1. diamond cubic elemental silicon, nearest-neighbor Au<sub>Si</sub>–Bi<sub>Si</sub> pair, total magnetic moment 3 μB for q = +1 and 2 μB for q = 0, metastable configuration at q = 0: DD-r2SCAN (remark: the spin is unsure; such values missed their lab check) luminescence band width at 0 K for capture of an electron by the defect with charge +1 0.08 eV, FWHM at 0 K of the luminescence from hole capture by a centre of charge 0 0.08 eV
2. wurtzite aluminium nitride, point defect Hf<sub>Al</sub>, spin magnetic moments of 1 and 2 μB in charge states 0 and -1, respectively: HSE (remark: the spin is unsure; such values missed their lab check) FWHM at 0 K of the luminescence from hole capture by a centre of charge -1 0.52 eV
3. m-hafnium dioxide, nearest-neighbor Ca<sub>Hf</sub>–V<sub>O</sub> pair, O sublattice position coordinated by 3 Hf atoms, mean separation 2.08 Å, total spin magnetization 0 μB (charge state 0), 1 μB (charge state -1), metastable state of the -1 defect: DD-r2SCAN (remark: the host also self-traps holes; such values missed their lab check) FWHM at 0 K of the luminescence from hole capture by a centre of charge -1 0.54 eV
4. beta-gallia (#12), nearest-neighbor C<sub>O</sub>–V<sub>O</sub> pair, first O site 3-coordinate by Ga, mean 1.91 Å, second O site 4-coordinate by Ga, mean 2.01 Å, spin-only moments 0 μB (charge +2) and 1 μB (charge +1), charge +2 in a higher-lying local minimum: HISS (remark: one charge is never the lowest (negative U); such values missed their lab check) luminescence band width at 0 K for capture of an electron by the defect with charge +2 0.54 eV